Computed values

Sn2 Sr3 Zn2(010) surface in No. 71, thickness t = 12.0 Å / r2SCAN meta-GGA / surface energy: 0.86 J/m²
Mg2Cd3Se2Te3 in I-4m2, (100) surface, 6.7 Å film / r2SCAN meta-GGA / surface energy: 0.37 J/m²
Br6 Ge1 Sc1 Tl1(112̄0) surface in No. 149, thickness t = 7.0 Å / GGA-PBEsol / surface energy: 0.13 J/m²
Bi1 Lu1 O4(001) surface in No. 13, thickness t = 5.4 Å / SevenNet-l3i5 (machine-learned potential) (remark: doubtful) / surface energy: 0.86 J/m²